DFT results

| formula | space group | case | theory | remark | result |
|---|---|---|---|---|---|
| Al4GaAg3La2 | P-4m2 | cadmium-on-gallium substitution (Cd_{Ga}), site fraction 1/4 | DFT-r2SCAN | - | density of states N(E) averaged over approximately E_F ± 0.4 eV 0.451 states/eV per atom |
| CaPdCuZn | R3m | (11-20) surface, 8.5 Å film | vdW-DF-C09 | doubtful: it includes the strain energy of another functional's geometry | surface energy per unit area 1.44 J/m2 |
| Ac2S2Te | P-3m1 | (11-20) surface, thickness t = 9.7 Å | DFT-HSE06 | - | ionization potential (IP) 4.87 eV |
| CaPd4Ga2Al | R-3m | - | PET-MAD-S 1.6 (machine-learned potential) | - | Hill shear modulus 34.84 GPa; Hill Young's modulus E_H 92.09 GPa; C11 179.2 GPa; C12 93.91 GPa; C13 57.10 GPa; C33 83.43 GPa |
| BiNdSbO4I | I4/mmm | - | DFT-PBEsol | - | D_calc 7.730 g/cm^3; mean nearest-neighbor separation 2.360 Å; lattice constant a 5.510 Å; lattice parameter c 18.84 Å; mean Bi–neighbor distance (4 nearest neighbors) 2.294 Å; mean Sb–neighbor distance (4 nearest neighbors) 2.135 Å |
| In7GaSe5S3 | P3m1 | Al substituting for In (site 1 of 7), 4.76% Al | GW (G0W0@r2SCAN) | - | calculated widest DOS gap near the Fermi level E_F 1.439 eV; calculated energy gap between occupied and unoccupied states 1.439 eV |
| Zn2CdSTe2 | P3m1 | neutral tellurium antisite on the sulfur site (Te_{S}), 24-site supercell, all Δμ = 0 relative to the elemental phases | BLYP+D3(BJ) | doubtful: it includes the strain energy of another functional's geometry | E_form 1.28 eV |
| IrLa2O5 | I-4 | nitrogen-on-oxygen substitution (N_{O}) (next to 1 Ir), site fraction 1/20 | DFT-r2SCAN | - | lattice constant a 9.094 Å; lattice parameter c 5.805 Å; mean nearest-neighbor distance d_NN of the dopant site 1.713 Å; change in cell volume per atom 0.627 % |
| La2NBi | P4/nmm | (100) surface, thickness t = 7.2 Å | r2SCAN+SOC | doubtful | WF 2.73 eV |
| SnNi2LaP | P4/nmm | - | DFT-r2SCAN | - | density of states N(E) averaged over approximately E_F ± 0.2 eV 0.590 states/eV per atom |
| TaTl3S4 | I-43m | lead-on-thallium substitution (Pb_{Tl}), site fraction 1/12 | PET-OMat-S (machine-learned potential) | - | energy of substitution 0.63 eV |
| Cu4Zn2Sn2SeS7 | P1 | close pair | DFT-PBEsol | doubtful | calculated widest DOS gap near the Fermi level E_F 0.552 eV |
| GaCu2Ti | Fm-3m | zinc-on-copper substitution (Zn_{Cu}), site fraction 1/16 | DFT (LDA) | doubtful: it includes the strain energy of another functional's geometry | energy of substitution 0.35 eV |
| ordered BaAgAs0.5Sb0.5 | P-6m2 | germanium-on-arsenic substitution (Ge_{As}), site fraction 1/4 | DFT-r2SCAN | - | lattice constant a 4.734 Å; lattice parameter c 9.298 Å; mean distance between the dopant and its 3 nearest neighbours 2.661 Å; change in cell volume per atom 0.701 % |
| NiCoFe3 | P4mm | - | HISS | - | total magnetic moment per atom 2.27 μB/atom |
| Mn2Co3Al | Cmmm | (010) surface, 11.9 Å film | DFT-r2SCAN | - | density of states N(E) averaged over approximately E_F ± 0.2 eV 0.683 states/eV per atom; electron spin polarization in an energy window around E_F 25.34 %; highest spin moment of any atom 3.555 μ_B |